{"formula": "InGaO₃(0001) deposited on lutetium nitride (100), coincidence cell 2", "xc": "r2SCAN+rVV10 with HSE06 band edges", "valence offset (film less substrate) [eV]": -3.53, "conduction offset (film less substrate) [eV]": -1.29}
{"formula": "Fm-3m Al(100) on Pa-3 MgTe2(100)", "xc": "r2SCAN+rVV10 with HSE06 band edges", "remark": "this method failed a lab check: a barrier's change between two metals on one substrate", "electron barrier [eV]": 1.27, "hole barrier [eV]": 0.474}
{"formula": "Ta₅N₆(101̄0) grown on Ca₃VN₃(100)", "xc": "r2SCAN+rVV10", "remark": "this method failed a lab check: work of separation", "work of separation [J/m²]": 2.77}
{"formula": "La₂GeI₂(0001) deposited on hexagonal zinc sulfide (0001)B [4H polytype], coincidence cell 2", "xc": "r2SCAN+rVV10 with HSE06 band edges", "valence offset (film less substrate) [eV]": 2.25, "conduction offset (film less substrate) [eV]": -0.552}
{"formula": "gadolinium aluminate (110) grown on aluminum tetraoxycarbide (110)", "xc": "r2SCAN+rVV10", "work of separation [J/m²]": 2.26, "shortest distance across [Å]": 1.79, "interface dipole [eV]": -1.49}
{"formula": "R-3m Bi2Se3(0001) on R-3m KDyS2(0001)", "xc": "r2SCAN+rVV10 with HSE06 band edges", "remark": "4f levels left out", "valence offset (film less substrate) [eV]": -1.16, "conduction offset (film less substrate) [eV]": -4.10}
{"formula": "NbGa₃(112) grown on ruthenium(101̄1)", "xc": "r2SCAN+rVV10", "work of separation [J/m²]": 4.59, "shortest distance across [Å]": 2.49, "contact potential [eV]": -0.722}
{"formula": "niobium in aluminum at 600 K", "xc": "r²SCAN", "volume added per dissolved atom [Å³]": 2.50}
{"formula": "HfW₂(100) grown on PtAl(100)", "xc": "r2SCAN+rVV10", "work of separation [J/m²]": 3.76, "shortest distance across [Å]": 2.53, "contact potential [eV]": -0.780}
{"formula": "1L-In2Se3-tet/1L-platinum diselenide", "xc": "HSE06 with r2SCAN's spin-orbit shift", "calculated lower sheet's gap [eV]": 1.74, "calculated upper sheet's gap [eV]": 1.50}
{"formula": "tantalum pentoxide (100) deposited on RbAgO(101)", "xc": "r2SCAN+rVV10 with HSE06 band edges", "valence offset (film less substrate) [eV]": -2.24, "conduction offset (film less substrate) [eV]": -0.438}
{"formula": "CaZn₂P₂(0001) grown on molybdenum diselenide (0001)", "xc": "r2SCAN+rVV10", "work of separation [J/m²]": 0.429, "shortest distance across [Å]": 2.84, "interface dipole [eV]": -0.163}
{"formula": "rock-salt niobium nitride (100) grown on hexagonal cadmium selenide (101̄0)", "xc": "r2SCAN+rVV10", "shortest distance across [Å]": 2.53, "interface dipole [eV]": -1.42}
{"formula": "cubic germanium telluride (100) grown on Pb₂OClF(010)", "xc": "r2SCAN+rVV10", "work of separation [J/m²]": 0.355, "shortest distance across [Å]": 2.77, "interface dipole [eV]": -0.243}
{"formula": "zinc(0001) grown on thorium silicate (100)", "xc": "r2SCAN+rVV10", "remark": "this method failed a lab check: work of separation", "work of separation [J/m²]": 0.645}
{"formula": "TiGa₃(001) grown on tungsten disulfide (0001)", "xc": "r2SCAN+rVV10", "shortest distance across [Å]": 2.51, "interface dipole [eV]": -0.252}